O dangling bond (backed by one Si) with added H near the interface of amorphous SiO2 on monolayer MoS2, at a depth of 0.7 Å in amorphous SiO$_2$ from interface 2 by HSE06+D3(BJ) (remark: one site in one model; includes a wider rearrangement of the stack; a lower structure may be missing; this method missed its lab check) => passivation energy relative to molecular H$_2$, E$_F$ at mid-gap of single-layer MoS$_2$, negative when exothermic -2.52 eV